Relaxed structures from a DFT study of Mo(N(CH3)2)3 adsorbed on Mo(321) precovered with 7.2 C per nm²

They can include metastable forms and reference structures, such as a clean host or a free molecule. Learned potentials proposed many of the starting structures, and made any amorphous part.

A slab (C18H18Mo100N3), relaxed in rev-vdW-DF2 with the first 45 atoms held:
139
Lattice="13.6343 0 0 -5.9991 12.2436 0 0 0 27.5" pbc="T T F"
Mo 0 0 6
Mo 2.363 1.36 6
Mo 4.727 2.721 6
Mo 7.09 4.081 6
Mo 9.453 5.442 6
Mo -1.818 6.802 6
Mo 0.545 8.162 6
Mo 2.909 9.523 6
Mo 5.272 10.883 6
Mo 9.271 0.291 6.841
Mo 11.635 1.652 6.841
Mo 0.364 3.012 6.841
Mo 2.727 4.373 6.841
Mo 5.09 5.733 6.841
Mo 7.453 7.093 6.841
Mo -3.818 8.454 6.841
Mo -1.454 9.814 6.841
Mo 0.909 11.175 6.841
Mo 4.908 0.583 7.683
Mo 7.272 1.943 7.683
Mo 9.635 3.304 7.683
Mo -1.636 4.664 7.683
Mo 0.727 6.025 7.683
Mo 3.09 7.385 7.683
Mo 5.454 8.745 7.683
Mo 7.817 10.106 7.683
Mo -3.454 11.466 7.683
Mo 0.545 0.875 8.525
Mo 2.909 2.235 8.525
Mo 5.272 3.595 8.525
Mo 7.635 4.956 8.525
Mo 9.998 6.316 8.525
Mo -1.272 7.677 8.525
Mo 1.091 9.037 8.525
Mo 3.454 10.397 8.525
Mo 5.817 11.758 8.525
Mo 9.817 1.166 9.366
Mo 12.18 2.526 9.366
Mo 0.909 3.887 9.366
Mo 3.272 5.247 9.366
Mo 5.636 6.608 9.366
Mo 7.999 7.968 9.366
Mo -3.272 9.328 9.366
Mo -0.909 10.689 9.366
Mo 1.454 12.049 9.366
Mo 3.098 0.09 10.105
Mo -5.29 10.95 10.146
Mo 5.493 1.478 10.184
Mo 7.83 2.823 10.175
Mo 10.202 4.21 10.208
Mo 1.262 6.866 10.163
Mo 3.624 8.241 10.203
Mo 5.998 9.604 10.176
Mo -1.09 5.52 10.26
Mo 1.125 1.809 11.033
Mo 5.853 4.51 11.035
Mo 8.226 5.892 11.05
Mo 1.65 9.951 11.046
Mo 3.998 11.299 11.048
Mo 12.373 0.422 11.059
Mo 3.489 3.212 11.054
Mo -3.077 7.253 11.093
Mo -0.744 8.605 11.072
Mo 10.36 2.049 11.821
Mo 6.2 7.496 11.899
Mo -0.303 11.599 11.861
Mo 8.028 0.733 11.96
Mo -0.841 3.335 12.023
Mo 1.47 4.751 12.024
Mo 3.83 6.143 11.999
Mo 8.556 8.822 11.985
Mo -2.728 10.265 11.987
Mo 3.714 1.001 12.47
Mo -4.73 11.894 12.515
Mo 1.739 7.796 12.609
Mo 6.061 2.442 12.735
Mo 8.411 3.761 12.69
Mo -0.482 6.543 12.72
Mo 4.238 9.121 12.691
Mo 6.501 10.54 12.689
Mo 10.805 5.079 12.869
Mo 6.257 5.389 13.457
Mo -0.5 9.699 13.538
Mo 4.303 12.212 13.533
Mo 2.12 10.41 13.634
Mo 3.776 3.643 13.705
Mo -2.861 7.928 13.665
Mo 1.345 2.131 13.778
C -0.606 2.419 14.12
C 8.795 8.138 14.148
Mo 6.2 0.325 14.2
Mo 11.027 2.604 14.174
C 1.758 4.107 14.243
C 4.301 5.558 14.212
Mo 8.622 6.08 14.223
C 8.306 0.095 14.253
C 4.631 1.777 14.284
Mo 6.785 8.482 14.322
C 2.75 8.561 14.327
C -2.476 9.937 14.259
Mo 12.989 0.195 14.396
Mo 2.272 6.071 14.362
C -1.667 6.259 14.406
Mo -4.637 10.219 14.424
Mo 8.466 2.066 14.489
C 9.632 4.146 14.519
Mo -0.316 4.468 14.454
Mo -2.513 11.997 14.543
C 1.458 0.179 14.669
Mo 4.489 7.5 14.684
C 6.835 10.453 14.856
Mo 10.916 5.446 15.798
H -0.942 8.004 16.211
N 8.746 5.986 16.35
N -0.995 4.228 16.509
H 11.472 2.431 16.562
H 8.263 3.924 16.564
H 7.368 7.543 16.799
H 9.095 8.038 16.77
H 6.911 5.042 16.895
C 8.003 4.895 17.009
H 0.329 5.832 16.959
C -1.375 2.958 17.135
C 8.408 7.233 17.054
H -0.505 2.277 17.203
C -1.391 7.897 17.207
N -2.238 6.72 17.275
C 0.011 4.869 17.381
H -1.974 8.817 17.419
H 0.894 4.21 17.457
H -0.579 7.848 17.962
H 8.234 4.864 18.092
H 8.441 7.093 18.148
H 11.868 3.129 18.156
H -0.379 5.04 18.4
C -2.667 6.471 18.637
H 10.313 5.588 18.699
H -3.211 7.337 19.062
H -1.796 6.292 19.299

A slab (C18H18Mo100N3), relaxed in rev-vdW-DF2 with the first 45 atoms held:
139
Lattice="13.6343 0 0 -5.9991 12.2436 0 0 0 27.5" pbc="T T F"
Mo 0 0 6
Mo 2.363 1.36 6
Mo 4.727 2.721 6
Mo 7.09 4.081 6
Mo 9.453 5.442 6
Mo -1.818 6.802 6
Mo 0.545 8.162 6
Mo 2.909 9.523 6
Mo 5.272 10.883 6
Mo 9.271 0.291 6.841
Mo 11.635 1.652 6.841
Mo 0.364 3.012 6.841
Mo 2.727 4.373 6.841
Mo 5.09 5.733 6.841
Mo 7.453 7.093 6.841
Mo -3.818 8.454 6.841
Mo -1.454 9.814 6.841
Mo 0.909 11.175 6.841
Mo 4.908 0.583 7.683
Mo 7.272 1.943 7.683
Mo 9.635 3.304 7.683
Mo -1.636 4.664 7.683
Mo 0.727 6.025 7.683
Mo 3.09 7.385 7.683
Mo 5.454 8.745 7.683
Mo 7.817 10.106 7.683
Mo -3.454 11.466 7.683
Mo 0.545 0.875 8.525
Mo 2.909 2.235 8.525
Mo 5.272 3.595 8.525
Mo 7.635 4.956 8.525
Mo 9.998 6.316 8.525
Mo -1.272 7.677 8.525
Mo 1.091 9.037 8.525
Mo 3.454 10.397 8.525
Mo 5.817 11.758 8.525
Mo 9.817 1.166 9.366
Mo 12.18 2.526 9.366
Mo 0.909 3.887 9.366
Mo 3.272 5.247 9.366
Mo 5.636 6.608 9.366
Mo 7.999 7.968 9.366
Mo -3.272 9.328 9.366
Mo -0.909 10.689 9.366
Mo 1.454 12.049 9.366
Mo 3.11 0.09 10.101
Mo -5.265 10.95 10.116
Mo 5.494 1.48 10.186
Mo 7.823 2.819 10.173
Mo 10.196 4.201 10.205
Mo 1.269 6.865 10.165
Mo 3.633 8.252 10.227
Mo 5.987 9.584 10.172
Mo -1.092 5.509 10.264
Mo 12.367 0.458 11.042
Mo 1.132 1.813 11.024
Mo 5.849 4.524 11.032
Mo 3.489 3.217 11.053
Mo 8.215 5.887 11.056
Mo -3.071 7.234 11.089
Mo -0.738 8.586 11.058
Mo 1.655 9.944 11.067
Mo 3.997 11.322 11.06
Mo 10.336 2.041 11.824
Mo -0.315 11.585 11.873
Mo 8.004 0.712 11.972
Mo -0.839 3.317 12.025
Mo 1.471 4.741 12.04
Mo 3.838 6.16 12.002
Mo 6.21 7.514 11.975
Mo 8.564 8.787 11.981
Mo -2.723 10.238 11.967
Mo 3.703 1.006 12.474
Mo 6.612 10.607 12.505
Mo -4.687 11.906 12.501
Mo 1.747 7.779 12.623
Mo 6.04 2.443 12.739
Mo 8.393 3.755 12.685
Mo -0.492 6.515 12.725
Mo 4.241 9.246 12.779
Mo 10.78 5.065 12.873
Mo 6.216 5.332 13.458
Mo -0.515 9.634 13.519
Mo 3.745 3.628 13.725
Mo -2.899 7.875 13.689
Mo 2.029 10.354 13.705
Mo 4.271 12.07 13.679
Mo 1.325 2.057 13.83
C -0.64 2.292 14.101
Mo 6.151 0.324 14.197
Mo 10.99 2.569 14.152
Mo 8.544 6.087 14.234
C 8.721 8.123 14.173
C 8.251 0.051 14.283
Mo 12.938 0.139 14.334
C 4.602 1.788 14.296
C 1.728 4.06 14.258
C 4.272 5.535 14.258
C -2.474 9.889 14.253
Mo -4.54 10.165 14.344
C 5.441 10.509 14.348
Mo -0.351 4.399 14.443
Mo 2.255 6.037 14.38
C -1.668 6.214 14.406
C 2.767 8.492 14.354
Mo 6.704 8.806 14.362
Mo 8.446 2.03 14.46
C 9.592 4.135 14.5
Mo -2.515 11.975 14.541
Mo 4.558 7.501 14.599
C 1.402 0.073 14.714
Mo 10.866 5.423 15.779
H -0.924 7.939 16.185
N 8.707 5.965 16.36
H 11.331 2.38 16.51
H 8.222 3.9 16.547
N -1.084 4.15 16.487
H 9.064 8.011 16.799
H 6.884 5.014 16.935
H 7.343 7.515 16.868
C 7.978 4.864 17.017
H 0.275 5.712 16.977
H -0.645 2.169 17.136
C 12.138 2.875 17.086
C 8.385 7.202 17.092
C -1.376 7.846 17.182
N -2.248 6.687 17.255
H 0.799 4.066 17.445
C -0.068 4.748 17.377
H -1.938 8.779 17.39
H -0.565 7.782 17.936
H 11.752 3.034 18.111
H 8.236 4.812 18.093
H 8.453 7.044 18.181
H -0.459 4.907 18.398
C -2.665 6.448 18.622
H 10.304 5.573 18.695
H -3.194 7.322 19.051
H -1.789 6.261 19.275
